Calculated properties

Ag2GaBO4 (space group I-4), +1.5% biaxial strain in the (001) plane by N12-SX → calculated smallest valence-to-conduction band gap at the same k-point 2.307 eV, E(ε) − E(0) 1.666 meV/atom, ⟨σ∥⟩ (tension positive) 1.766 GPa
barium telluride (BaTe) (space group P63/mmc) by DD-RSH-CAM → calculated smallest valence-to-conduction band gap at the same k-point 2.691 eV
GeSi11 (space group P-4m2) by HSE → calculated smallest valence-to-conduction band gap at the same k-point 1.250 eV
Zn3S2Te (space group P3m1), -1.5% (0001) biaxial strain by HSE → calculated smallest valence-to-conduction band gap at the same k-point 1.204 eV